Computed values

DFT-LDA gives ordered In$_{0.5}$Al$_{0.5}$ScO$_3$ in R3 (+1% isotropic strain within the (0001) plane) a m$_e$* of 0.48 m_e.
MACE-MPA-0+D3(BJ) (machine-learned potential) predicts that a 2D form of BiSbS$_3$ has a frequency of the lowest Γ-point optical mode (negative values denote imaginary frequencies) of 47.30 cm^-1.
DFT-LDA gives In2NP in P-4m2 an enthalpy of formation of -0.09 eV atom⁻¹.
DFT (PBEsol) predicts that Hf2SnSiO8 in I-4m2 has a frequency of the lowest Γ-point optical mode (negative values denote imaginary frequencies) of 48.01 cm^-1, a mean clamped-ion dielectric constant of 4.343, a long-wavelength refractive index n$_∞$ averaged over polarisation directions of 2.084 and an optical anisotropy Δn (n$_e$ − n$_o$) of 0.131.
GLLB-SC gives HfPtS$_4$ in P2/m ((100)-plane biaxial strain: +2%, cell clamped out of plane) a theoretical E$_g$ (direct) of 1.479 eV.
DFT-LDA predicts that MoSSe in P6$_3$mc has an enthalpy of formation of -0.91 eV atom⁻¹.
DFT (PBEsol) gives La$_2$GeSiO$_7$ in Cm a theoretical VBM–CBM gap of 4.16 eV.
DFT (PBE) gives Rh$_2$Co$_2$Pb$_5$ in Fmmm a largest atomic spin magnetic moment of 0.000 μ_B.